r2SCAN+rVV10 gives Nb3B2 (P4/mbm, no. 127) an intraband plasma frequency for a-axis polarisation of 4.24 eV, a plasma frequency ω_p along b of 4.24 eV, an unscreened plasma frequency along c of 5.39 eV and a largest principal plasma frequency of 5.39 eV.
r2SCAN+rVV10 predicts that Li2TiAs2 (P-3m1, no. 164) has an intraband plasma frequency for a-axis polarisation of 2.21 eV, a plasma frequency ω_p along b of 2.21 eV, an unscreened plasma frequency along c of 1.90 eV and a largest principal plasma frequency of 2.21 eV.
r2SCAN+rVV10 predicts that D022 niobium trialuminide has an intraband plasma frequency for a-axis polarisation of 1.55 eV, a plasma frequency ω_p along b of 1.55 eV, an unscreened plasma frequency along c of 1.77 eV and a largest principal plasma frequency of 1.77 eV.
r²SCAN predicts that Li2LaTa2O7 (I4/mmm, no. 139) has an intraband plasma frequency for a-axis polarisation of 3.18 eV, a plasma frequency ω_p along b of 3.18 eV and an unscreened plasma frequency along c of 0.13 eV.
r2SCAN+rVV10 predicts that TaNbSe3 (P2_1/m, no. 11) has an intraband plasma frequency for a-axis polarisation of 1.67 eV, a plasma frequency ω_p along b of 2.51 eV, an unscreened plasma frequency along c of 1.48 eV and a largest principal plasma frequency of 2.51 eV.
r2SCAN+rVV10 gives LiSb4Te7 (P3m1, no. 156) an intraband plasma frequency for a-axis polarisation of 1.65 eV, a plasma frequency ω_p along b of 1.65 eV, an unscreened plasma frequency along c of 1.07 eV and a largest principal plasma frequency of 1.65 eV.
r2SCAN+rVV10 gives Bi3Sb2Te2 (C2/m, no. 12) an intraband plasma frequency for a-axis polarisation of 3.23 eV, a plasma frequency ω_p along b of 1.66 eV, an unscreened plasma frequency along c of 3.41 eV and a largest principal plasma frequency of 3.55 eV.
r2SCAN+rVV10 gives CaIrSn (Pnma, no. 62) an intraband plasma frequency for a-axis polarisation of 3.66 eV, a plasma frequency ω_p along b of 4.87 eV, an unscreened plasma frequency along c of 3.24 eV and a largest principal plasma frequency of 4.87 eV.
r2SCAN+rVV10 predicts that Ca3Pd2 (I4/mmm, no. 139) has an intraband plasma frequency for a-axis polarisation of 3.65 eV, a plasma frequency ω_p along b of 3.65 eV, an unscreened plasma frequency along c of 4.43 eV and a largest principal plasma frequency of 4.43 eV.
r2SCAN+rVV10 predicts that HgGeTe (P3m1, no. 156) has an intraband plasma frequency for a-axis polarisation of 3.39 eV, a plasma frequency ω_p along b of 3.39 eV, an unscreened plasma frequency along c of 3.97 eV and a largest principal plasma frequency of 3.97 eV.
r2SCAN+rVV10 gives KPb4S5 (I4/m) an intraband plasma frequency for a-axis polarisation of 1.83 eV, a plasma frequency ω_p along b of 1.83 eV, an unscreened plasma frequency along c of 3.19 eV and a largest principal plasma frequency of 3.19 eV.
r2SCAN+rVV10 gives Hg5O2F5 (C2/m, no. 12) an intraband plasma frequency for a-axis polarisation of 3.11 eV, a plasma frequency ω_p along b of 3.01 eV, an unscreened plasma frequency along c of 2.69 eV and a largest principal plasma frequency of 3.13 eV.
r2SCAN+rVV10 predicts that In3Te2Se2 (R-3m, no. 166) has an intraband plasma frequency for a-axis polarisation of 3.90 eV, a plasma frequency ω_p along b of 3.90 eV, an unscreened plasma frequency along c of 1.35 eV and a largest principal plasma frequency of 3.90 eV.
r2SCAN+rVV10 gives HfSe (P-6m2) an intraband plasma frequency for a-axis polarisation of 0.86 eV, a plasma frequency ω_p along b of 0.86 eV, an unscreened plasma frequency along c of 1.14 eV and a largest principal plasma frequency of 1.14 eV.
r2SCAN+rVV10 gives Sn4SbTe5 (I4/mmm, no. 139) an intraband plasma frequency for a-axis polarisation of 4.03 eV, a plasma frequency ω_p along b of 4.03 eV, an unscreened plasma frequency along c of 2.63 eV and a largest principal plasma frequency of 4.03 eV.
r2SCAN+rVV10 predicts that Li4In4Sn (I4/mmm, no. 139) has an intraband plasma frequency for a-axis polarisation of 5.83 eV, a plasma frequency ω_p along b of 5.83 eV, an unscreened plasma frequency along c of 6.31 eV and a largest principal plasma frequency of 6.31 eV.